Formula	Space group	Case	Theory	Result
cubic Ti₆ZnGa	Pm3̄	+3% (001) biaxial strain	DFT (r2SCAN)	mass density 5.224 g/cm^3; mean nearest-neighbour (NN) spacing 2.615 Å; distance from zinc to the closest atom in its first coordination shell 2.804 Å; distance from Zn to its farthest first-shell neighbor 2.901 Å; ε⊥ (normal to the (001) plane) -1.520 %
monoclinic Bi₆Se₅	C2/m	-	DFT (PBEsol)	mass density 8.920 g/cm^3; mean nearest-neighbour (NN) spacing 2.959 Å; a 7.203 Å; unit cell dimension b 12.57 Å; length of lattice vector c 7.198 Å; ∠(a, c) of the conventional cell 109.6 °
monoclinic MnAu₃Mg	P2₁/m	-	DFT (r2SCAN)	mass density 13.05 g/cm^3; mean nearest-neighbour (NN) spacing 2.762 Å; a 4.812 Å; unit cell dimension b 4.783 Å; length of lattice vector c 7.787 Å; ∠(a, c) of the conventional cell 108.0 °
cubic NbPt₂	Fd3̄m	-	DFT (r2SCAN)	mass density 16.18 g/cm^3; mean nearest-neighbour (NN) spacing 2.747 Å; a 7.347 Å; average distance from the Pt site to its 6 nearest neighbors 2.598 Å
tetragonal Ag₂BrI	P4/mmm	-	DFT (PBEsol)	mass density 7.008 g/cm^3; mean nearest-neighbour (NN) spacing 2.901 Å; a 4.154 Å; length of lattice vector c 5.801 Å; average distance from the Ag site to its 6 nearest neighbors 2.925 Å
tetragonal CaMg₂Ag₄	I4/mmm	-	DFT (PBEsol)	mass density 6.252 g/cm^3; mean nearest-neighbour (NN) spacing 2.805 Å; a 7.049 Å; length of lattice vector c 5.561 Å; average distance from the Ca site to its 20 nearest neighbors 3.481 Å
triclinic Ta₂Se₈ICl	P1	-	rev-vdW-DF2	mass density 6.260 g/cm^3; mean nearest-neighbour (NN) spacing 2.583 Å; a 6.422 Å; unit cell dimension b 7.165 Å; length of lattice vector c 7.715 Å; first-shell ⟨d⟩ at the Se site 2.643 Å
trigonal PbSi₃CGe₃	P3m1	-	DFT (r2SCAN)	mass density 5.255 g/cm^3; mean nearest-neighbour (NN) spacing 2.256 Å; a 3.858 Å; length of lattice vector c 12.78 Å; average distance from the Pb site to its 3 nearest neighbors 2.368 Å
orthorhombic HfPtAu₇	Imm2	-	DFT (r2SCAN)	mass density 18.36 g/cm^3; mean nearest-neighbour (NN) spacing 2.808 Å; a 4.161 Å; unit cell dimension b 8.632 Å; length of lattice vector c 8.823 Å; average distance from the Hf site to its 12 nearest neighbors 2.893 Å
monoclinic Ge₂PbCl₇F	Cm	-	r2SCAN+rVV10	mass density 3.345 g/cm^3; mean nearest-neighbour (NN) spacing 2.217 Å; a 10.97 Å; unit cell dimension b 8.861 Å; length of lattice vector c 6.401 Å; ∠(a, c) of the conventional cell 98.54 °
orthorhombic Al₄ZrGeS₁₀	Amm2	-	DFT (r2SCAN)	mass density 2.971 g/cm^3; mean nearest-neighbour (NN) spacing 2.372 Å; a 11.70 Å; unit cell dimension b 4.777 Å; length of lattice vector c 11.84 Å; first-shell ⟨d⟩ at the S site 2.448 Å
trigonal TiMoSi₂C₄	P3m1	-	DFT (PBEsol)	mass density 4.464 g/cm^3; mean nearest-neighbour (NN) spacing 1.926 Å; a 3.153 Å; length of lattice vector c 21.43 Å; average distance from the Ti site to its 4 nearest neighbors 2.000 Å
Hf3Ta2Se9Te	P3m1	-	r2SCAN+rVV10	mass density 7.858 g/cm^3; mean nearest-neighbour (NN) spacing 2.651 Å; a 3.669 Å; length of lattice vector c 31.46 Å; average distance from the Ta site to its 6 nearest neighbors 2.667 Å
orthorhombic U₂CoPtGa	Pmc2₁	-	DFT (PBEsol)	mass density 15.30 g/cm^3; mean nearest-neighbour (NN) spacing 2.524 Å; a 3.230 Å; unit cell dimension b 6.971 Å; length of lattice vector c 7.708 Å; average distance from the Ga site to its 14 nearest neighbors 3.122 Å
orthorhombic BaCa₅ZrO₈	Immm	-	hybrid DFT (HSE06)	mass density 3.941 g/cm^3; mean nearest-neighbour (NN) spacing 2.280 Å; a 6.769 Å; unit cell dimension b 7.073 Å; length of lattice vector c 9.803 Å; average distance from the Ca site to its 6 nearest neighbors 2.443 Å
tetragonal WMo₄Al₃	I4/mcm	-	DFT (r2SCAN)	mass density 8.788 g/cm^3; mean nearest-neighbour (NN) spacing 2.563 Å; a 9.901 Å; length of lattice vector c 5.000 Å; average distance from the Al site to its 10 nearest neighbors 2.710 Å